| compound | space group | system | theory | transition temperature T_tr for the first symmetry change of the mean structure (uMLIP molecular dynamics) [K] |
|---|---|---|---|---|
| FIOSn₂ | Cccm | temperature: 400 | PET-MAD, by heating in classical dynamics | 112 |